Computed values

When VTeI in P2_1/m is calculated with r²SCAN+rVV10, the magnetic moment at the V site is 2.05 μB, the magnetic moment at the Te site is -0.17 μB and the magnetic moment at the I site is -0.07 μB.

When SrCuCrS3 (strontium copper chromium sulfide) in Cmcm is calculated with r2SCAN meta-GGA, the magnetic moment at the Cr site is 2.90 μB.

We ran r2SCAN meta-GGA on La5Ge3Se in P6_3/mcm and found that its magnetic moment at the Ge site is -0.04 μB.

We ran r2SCAN meta-GGA on Cr4ZnGaC2 (chromium zinc gallium carbide) in P-6m2 and found that its magnetic moment at the Zn site is -0.04 μB and its magnetic moment at the Ga site is 0.09 μB.